First-principles data

| compound | case | functional | remark | result |
|---|---|---|---|---|
| C-on-O substitutional defect near the amorphous Al₂O₃/amorphous InGaZnO₄ heterointerface | 0.1 Å into the amorphous InGaZnO4 from interface 2 | hybrid DFT (HSE06) | one site in one model; one charge is only metastable; the glass itself may hold the carrier; this method missed its lab check | ε(0/-2) − E_VBM, a-InGaZnO₄ 3.48 eV; ε(-1/-2) − E_VBM, a-InGaZnO₄ 3.17 eV |
| O interstitial near the amorphous HfO₂/amorphous InGaZnO₄ interface | 0.8 Å into the amorphous InGaZnO4 from interface 2, bonded to 1 Hf + 1 In + 1 O at charge +1, bonded to 1 Ga + 2 Hf at charge -2 | hybrid DFT (HSE06) | one site in one model; one charge is only metastable; the glass itself may hold the carrier; includes a wider rearrangement of the stack; the defect moves or rebonds away from this site; its depth differs with its charge; this method missed its lab check | ε(0/-1) − E_VBM, a-InGaZnO₄ 3.60 eV; E_C − E_t (0/-1, a-InGaZnO₄) -0.98 eV; ε(0/-1) − E_VBM, a-HfO₂ 3.07 eV; E_C − E_t (0/-1, a-HfO₂) 2.48 eV |
| missing gallium atom with 3 added H near the interface of amorphous SiO₂ on amorphous InGaZnO₄ | 2.6 Å into the amorphous InGaZnO4 from interface 1 | hybrid DFT (HSE06) | one site in one model; a metastable level; the passivant doesn't stay bonded at the defect; includes a wider rearrangement of the stack; an unsure charge correction; this method missed its lab check | ε(+5/+4) − E_VBM, a-InGaZnO₄ 1.20 eV |